Crystal & Case & Functional & Remark & Result \\
\hline
missing O atom near the interface of amorphous SiO$_2$ with amorphous InGaZnO$_4$ & 3.3 Å from interface 1 in a-InGaZnO$_4$, coordinated by 1 Ga, 1 In and 2 Zn & HSE & one site in one model; one charge is only metastable; the glass itself may hold the carrier; includes a wider rearrangement of the stack; not converged with the cell's size; a lower structure may be missing; this method missed its lab check & transition level above valence band of amorphous SiO2 (+2/0) 3.25 eV; transition level below conduction band of amorphous SiO2 (+2/0) 4.22 eV \\
SiO$_2$/Si(110) interface & Si dangling bond (backed by three Si, a centre of the Pb family) near the interface, distance from interface 1 into the Si: 1.0 Å & HSE & one site in one model; this method failed its lab check & transition level above valence band of amorphous SiO2 (0/-1) 4.46 eV; transition level below conduction band of amorphous SiO2 (0/-1) 3.01 eV \\
O vacancy near where SiO$_2$ meets the (1-100) face of 4H-SiC & site in the amorphous SiO$_2$ film, 0.3 Å off interface 2, CN = 2 (Si) & HSE & one site in one model; a metastable level; this method missed its lab check & transition level above valence band of amorphous SiO2 (+1/0) 2.61 eV; transition level below conduction band of amorphous SiO2 (+1/0) 4.86 eV \\
an N vacancy near the interface of SiO2 on GaN(1-100) & 1.8 Å into the GaN from interface 2, at a site bonded to 4 Ga & HSE & one site in one model; one charge is only metastable; the defect moves or rebonds away from this site; this method missed its lab check & transition level above valence band of amorphous SiO2 (+1/-1) 4.92 eV; transition level below conduction band of amorphous SiO2 (+1/-1) 2.56 eV \\
O vacancy near the interface of monoclinic HfO$_2$(001) on amorphous SiO$_2$ & 0.5 Å into the monoclinic HfO2 from interface 2, at a site bonded to 2 Hf + 1 Si & HSE & one site in one model; includes a wider rearrangement of the stack; this method missed its lab check & transition level above valence band of amorphous SiO2 (+1/0) 3.95 eV; transition level below conduction band of amorphous SiO2 (+1/0) 3.52 eV \\